{"formula": "monoclinic W3MoTe8", "sg": "Pm, #6", "case": "applied [001]–[100] shear of +2.25%", "xc": "rev-vdW-DF2", "density of states within about 0.4 eV of the Fermi energy [states/eV per atom]": 0.314}